DFT results

Within r²SCAN, Sr23BeHf4O32(110) (Cmmm) (remark: perhaps lowered by a distortion) is found to have a surface energy of 0.6 J/m2.

Within r²SCAN, Mg4HfTi5O16(001) (Cm) (remark: may be polar) is found to have a surface energy of 1.1 J/m2.

Within r²SCAN, ScAgIn(10-10) (P-62m) is found to have a surface energy of 1.1 J/m2.

BaSnF6(14-50) (R-3) was studied in r²SCAN, where its surface energy equals 0.3 J/m2.

VS2I2(1-10) (P-1) was studied in r2SCAN+D4, where its surface energy equals 0.2 J/m2.

YNi4In6(211) (I-42m) (spin polarization neglected) was studied in r²SCAN, where its surface energy equals 1.3 J/m2.

Within r²SCAN, the (103) surface of RbAuSn3 (I4mm) is found to have a surface energy of 0.4 J/m2.

ScFeSi(101) (Pnma) was studied in r²SCAN, where its surface energy equals 1.7 J/m2.

Within r2SCAN+rVV10, BiTeO4(11-1) (Cc) (remark: may be polar) is found to have a surface energy of 0.9 J/m2.

Ag2CdSnSe3S(100) (P1) was studied in r2SCAN+rVV10, where its surface energy equals 0.4 J/m2.

SmBi3O4Cl4(001) (P4mm) was studied in r²SCAN, where its surface energy equals 0.1 J/m2.

Within r²SCAN, Fe4RhAl2(01-15) (R-3m) is found to have a surface energy of 2.2 J/m2.

Within r²SCAN, Cd2Zn2Te3Se(101) (C2) is found to have a surface energy of 0.3 J/m2.

Within r²SCAN, Ti2Cu(110) (I4/mmm) is found to have a surface energy of 2.2 J/m2.

Y6Al2N(311) (Fm-3m) was studied in r2SCAN+rVV10, where its surface energy equals 1.4 J/m2.

The (01-15) surface of InGaAsP (R3m) was studied in r²SCAN (remark: may be polar), where its surface energy equals 0.9 J/m2.

Within r²SCAN, Ta11OsSi24(021) (C2) is found to have a surface energy of 2.1 J/m2.

Within r2SCAN+rVV10, AgHg2InSe4(11-1) (Cm) is found to have a surface energy of 0.3 J/m2.

Within r²SCAN, MoRu3(20-21) (P-6m2) is found to have a surface energy of 3.0 J/m2.

Within r²SCAN, the (211) surface of Y4Sb3 (I-43d) is found to have a surface energy of 1.0 J/m2.

CaY2Te3(10-13) (P-3m1) was studied in r2SCAN+rVV10 (remark: perhaps lowered by a distortion), where its surface energy equals 0.7 J/m2.

Within r2SCAN+rVV10, Pb2SeBr2(0001) (P-3m1) is found to have a surface energy of 0.1 J/m2.

The (10-1) surface of Bi3TiNbO9 (P21) was studied in r²SCAN, where its surface energy equals 0.8 J/m2.

Nd5Ta2O12(10-1) (C2/m) was studied in r²SCAN, where its surface energy equals 1.1 J/m2.